Simulation summary

According to DFT-PBEsol, Nb₃Mo₂Pd (space group P4/mmm) has an E_form of -0.13 eV atom⁻¹.